## (11-20) Ba1 Br6 Ca2 surface (No. 162), 7.4 Å thick
DFT-HSE06 results
surface energy σ: 0.20 J m-2

## L21 TiCu2Al, Cd-on-Al substitution, 1 of 8 replaced
PET-OMat-S (machine-learned potential) results
substitution energy: 1.00 eV

## BaSr2MoN4 (Pmn21), O substituting for N (site 1 of 3), 1 in 16
DFT-PBEsol results
net magnetic moment of the simulation cell (spin only): 0.968 μ_B
largest local magnetic moment (spin contribution): 0.150 μ_B

## As4 Ni1 Pd3 Y4 (No. 6)
DFT-PBEsol results
formation enthalpy: -1.20 eV/atom

## Ba1 Cu1 Sb1 Se3 (No. 2), Sn-on-Sb substitution, 1 of 6 replaced
DFT-r2SCAN results
calculated widest gap in the density of states around EF: 0.904 eV
calculated HOMO-LUMO gap: 0.000 eV

## Al5 As4 Sb1 (No. 8), S-on-As substitution (site 2 of 2), 1 of 12 replaced
DFT (LDA) results
calculated widest gap in the density of states around EF: 0.868 eV
calculated HOMO-LUMO gap: 0.000 eV

## (10-10) Ag1 Al1 Se2 surface (No. 166), 5.4 Å thick
DFT-r2SCAN results
average nearest-neighbor distance: 2.498 Å
film thickness (nucleus to nucleus): 6.215 Å
closest atom–atom distance: 2.437 Å

## cryolite-type Na3ScF6, H-on-F substitution (site 1 of 3), 1 of 24 replaced
vdW-DF2 results
remark: doubtful: it includes the strain energy of another functional's geometry
substitution energy: 5.29 eV

## zinc-blende BeSe (F-43m), Co substituting for Be, 1 in 16
B3LYP results
calculated widest gap in the density of states around EF: 3.010 eV
calculated HOMO-LUMO gap: 3.010 eV
net magnetic moment of the simulation cell (spin only): 3 μ_B
largest local magnetic moment (spin contribution): 2.456 μ_B
lab value: undoped BeSe (F-43m): band gap = 4.2 eV

## Se1 Si1 U1 (No. 139), neutral native Se interstitial, 30-atom host supercell
DFT-PBEsol results
largest host-atom relaxation distance: 2.573 Å

## K2 P1 Rb1 (No. 225)
r²SCAN+SOC results
remark: doubtful
harmonic mean of the directional hole effective masses: 1.201 m_0

## Au1 La2 Pt1 Zn4 (No. 38)
r²SCAN+SOC results
N(E) within ~0.4 eV of EF: 0.527 states/eV per atom

## HfTaNbC3 (P3m1), neutral O interstitial, 48-atom cell, from the pure elements
MACE-MPA-0 (machine-learned potential) results
formation enthalpy: 0.87 eV

## Rh5CuAl4 (P4/mmm)
SevenNet-l3i5 (machine-learned potential) results
stiffness matrix element C44: 85.47 GPa
νH: 0.365
aggregate compressional wave velocity VP: 5.759 km/s
isotropic aggregate VS: 2.658 km/s
Debye temperature derived from elastic moduli: 373.8 K

## Ag4Cd2SiGeS8 (Pm)
DFT-HSE06 results
remark: doubtful: it includes the strain energy of another functional's geometry
enthalpy of mixing ΔH_mix from the Pmn21 end members Ag2CdSiS4 and Ag2CdGeS4: 0.411 meV atom⁻¹

## (11-20) Ir3 Ru1 surface (No. 166), 4.0 Å thick
TM results
N(E) within ~0.2 eV of EF: 1.186 states/eV per atom